Calculated properties

trigonal Si$_{3}$N$_{4}$(10-10) covered by Cr(100) by r2SCAN+rVV10 (remark: this method failed a lab check: work of separation) → work per unit area to separate the interface into two free surfaces 2.74 J m-2
C2/m Ni3Sn4(100) on I4/mcm Fe2B(101) by r2SCAN+rVV10 → work per unit area to separate the interface into two free surfaces 3.43 J m-2, minimum interfacial distance 1.94 Å, contact potential difference 0.04 eV
FePt(101) covered by ZrC(100) by r2SCAN+rVV10 → work per unit area to separate the interface into two free surfaces 2.61 J m-2, minimum interfacial distance 2.03 Å, contact potential difference -0.73 eV
Ia-3 Sc2O3(110) on Fm-3m RbF(100) by r2SCAN+rVV10 → work per unit area to separate the interface into two free surfaces 0.79 J m-2, minimum interfacial distance 2.08 Å, interfacial dipole 1.97 eV
P63/mmc PtSn(10-10) on R3m MoS2(0001) by r2SCAN+rVV10 (remark: this method failed a lab check: work of separation) → work per unit area to separate the interface into two free surfaces 0.44 J m-2
Pnnm PtGe2(101) on I4/mmm Ca4P2O(001) by r2SCAN+rVV10 (remark: this method failed a lab check: work of separation) → work per unit area to separate the interface into two free surfaces 1.54 J m-2
Au(111)/AlF$_{3}$(10−10) (rhombohedral trifluoride structure) by r2SCAN+rVV10 with HSE06 band edges → n-type SBH 3.03 eV
AlGaN$_{2}$(010) [wurtzite (10-10)] covered by Ag$_{3}$PS$_{4}$(110) by r2SCAN+rVV10 → work per unit area to separate the interface into two free surfaces 1.03 J m-2, minimum interfacial distance 2.15 Å, interfacial dipole 0.17 eV
AlAs(110) covered by Ga$_{2}$AsP(100) [zincblende (110)] by r2SCAN+rVV10 → reversible work per unit area to separate the interface into two free surfaces 2.00 J m-2, minimum distance across the interface 2.38 Å, interfacial dipole 0.12 eV
Fm-3m ZrN(100) on Cmcm Gd3NbO7(010) by r2SCAN+rVV10 (remark: this method failed a lab check: work of separation) → work per unit area to separate the interface into two free surfaces 0.98 J m-2
PbHf$_{0.5}$Sn$_{0.5}$O$_{3}$/Sr$_{0.5}$Pb$_{0.5}$ZrO$_{3}$ heterojunction, strained to PbHf$_{0.5}$Sn$_{0.5}$O$_{3}$ (001) by a dielectric-dependent hybrid+SOC (remark: this method failed a lab check: barrier for electrons) → conduction band step from PbHf$_{0.5}$Sn$_{0.5}$O$_{3}$ to Sr$_{0.5}$Pb$_{0.5}$ZrO$_{3}$ 0.915 eV
ZnSeTe (87.5% Te)/MgS$_{0.5}$Se$_{0.0625}$Te$_{0.4375}$ heterojunction, strained to ZnSe$_{0.125}$Te$_{0.875}$ (001) by HSE06+SOC → conduction band step from ZnSe$_{0.125}$Te$_{0.875}$ to MgS$_{0.5}$Se$_{0.0625}$Te$_{0.4375}$ 0.146 eV, valence band step from MgS$_{0.5}$Se$_{0.0625}$Te$_{0.4375}$ to ZnSe$_{0.125}$Te$_{0.875}$ 0.876 eV, theoretical bandgap of ZnSe$_{0.125}$Te$_{0.875}$ 1.898 eV, theoretical bandgap of MgS$_{0.5}$Se$_{0.0625}$Te$_{0.4375}$ 2.920 eV
MoO$_{3}$(100) covered by InSb(110) by r2SCAN+rVV10 → work per unit area to separate the interface into two free surfaces 0.26 J m-2, minimum interfacial distance 2.06 Å, interfacial dipole -2.09 eV
PtGe contact on β-Ga$_{2}$O$_{3}$(100) by DFT-r2SCAN → specific interfacial energy 1.77 J m-2
β-W(100) covered by HfSiS(001) by r2SCAN+rVV10 → work per unit area to separate the interface into two free surfaces 2.64 J m-2, minimum interfacial distance 2.46 Å, contact potential difference -0.38 eV
R-3m Bi(01-12) on R-3c Ga2O3(0001) by r2SCAN+rVV10 (remark: this method failed a lab check: work of separation) → work per unit area to separate the interface into two free surfaces 0.61 J m-2
Na(110)/Ta$_{2}$C(01−11) (anti-CdI2 structure) by r2SCAN+rVV10 → reversible work per unit area to separate the interface into two free surfaces 1.18 J m-2, work of adhesion (limited to the metal's work of cohesion) 0.53 J m-2, θ$_{c}$ 0 °, interfacial distance 2.67 Å
β-Al$_{0.5}$In$_{0.25}$Ga$_{1.25}$O$_{3}$/β-(Al$_{0.125}$Ga$_{0.875}$)$_{2}$O$_{3}$ heterojunction, strained to β-Ga$_{2}$O$_{3}$ (010) by a dielectric-dependent hybrid+SOC (remark: this method failed a lab check: barrier for holes) → valence band step from β-(Al0.125Ga0.875)2O3 to β-Al0.5In0.25Ga1.25O3 0.069 eV
amorphous ZrO$_{2}$/crystalline Ta$_{3}$Zr interface, interfacial oxygen 2 nm⁻² by DFT-r2SCAN (remark: a learned potential made the glass) → vacuum work function of the separated metal slab 4.275 eV, unrelaxed work of separation 3.556 J m-2
FeAl$_{6}$(111) covered by TiSi$_{2}$(010) [Cmcm] by r2SCAN+rVV10 → work per unit area to separate the interface into two free surfaces 2.96 J m-2, minimum interfacial distance 2.51 Å, contact potential difference -0.08 eV
Pca21 CoAsS(010) on P4/nmm WO3(001) by r2SCAN+rVV10 with HSE06 band edges → valence band step from WO$_{3}$ to CoAsS 1.76 eV, conduction band step from WO$_{3}$ to CoAsS 1.88 eV
Si/SiGe (56.25% Ge) heterojunction, strained to Si$_{0.4375}$Ge$_{0.5625}$ (110) by HSE06+SOC → conduction band step from Si to Si$_{0.4375}$Ge$_{0.5625}$ 0.343 eV, valence band step from Si$_{0.4375}$Ge$_{0.5625}$ to Si -0.317 eV, theoretical bandgap of Si 0.955 eV, theoretical bandgap of Si$_{0.4375}$Ge$_{0.5625}$ 0.981 eV
Te_As at the In$_{0.25}$Ga$_{0.75}$As/GaAs(001) interface, sheet concentration of 0.78×10¹⁴ atoms/cm² by DFT-r2SCAN → bulk-to-interface segregation energy ΔE$_{seg}$ (GaAs bulk reference) -0.08 eV, bulk-to-interface segregation energy ΔE$_{seg}$ (In$_{0.25}$Ga$_{0.75}$As bulk reference) 0.06 eV
Au(001)/TaN-ended Ta$_{2}$N(10−11) (ε-Fe2N structure) by r2SCAN+rVV10 → reversible work per unit area to separate the interface into two free surfaces 2.57 J m-2, work of adhesion (limited to the metal's work of cohesion) 2.57 J m-2, θ$_{c}$ 32 °, interfacial distance 1.83 Å
Fe$_{4}$N(110)/YScO$_{3}$(100) stack by r2SCAN+rVV10 with HSE06 band edges (remark: this method failed a lab check: a barrier's change between two metals on one substrate) → n-type SBH 3.04 eV, p-type SBH 3.26 eV
HfGe$_{2}$ contact on 3C-SiC(110) by r2SCAN with HSE06 band edges (remark: this method failed its lab check) → n-type SBH 0.69 eV, p-type SBH 1.53 eV
R3m MoS2(0001) on R3m CsGeI3(11-20) by r2SCAN+rVV10 → work per unit area to separate the interface into two free surfaces 0.14 J m-2, minimum interfacial distance 3.43 Å, interfacial dipole 0.14 eV
KNbO$_{3}$/PbSnO$_{3}$ heterojunction, strained to PbSnO$_{3}$ (001) by a dielectric-dependent hybrid+SOC → valence band step from PbSnO$_{3}$ to KNbO$_{3}$ -0.321 eV, theoretical bandgap of KNbO$_{3}$ 2.748 eV, theoretical bandgap of PbSnO$_{3}$ 3.003 eV
TaON(100) covered by NaAlF$_{4}$(010) by r2SCAN+rVV10 → work per unit area to separate the interface into two free surfaces 0.49 J m-2, minimum interfacial distance 2.31 Å, interfacial dipole -0.11 eV
Be(0001)/Si$_{3}$N$_{4}$(10−10) (β-silicon nitride structure) by r2SCAN+rVV10 (remark: this method failed its lab check) → reversible work per unit area to separate the interface into two free surfaces 1.90 J m-2, work of adhesion (limited to the metal's work of cohesion) 1.90 J m-2, θ$_{c}$ 93 °
arsenic replacing germanium or silicon at the interface of NiSi$_{0.5}$Ge$_{0.5}$(010) on Si$_{0.5}$Ge$_{0.5}$(001), sheet concentration of 1.62×10¹⁴ atoms/cm² by DFT-HSE06 (remark: a nearly equal site gives another shift; an idealized interface; the same calculation in r2SCAN failed its lab check) → Δφ$_{Bn}$, doped minus clean interface -0.19 eV
BaBr$_{2}$(100) covered by Na$_{2}$S(110) by r2SCAN+rVV10 → work per unit area to separate the interface into two free surfaces 0.49 J m-2, minimum interfacial distance 2.64 Å, interfacial dipole -1.01 eV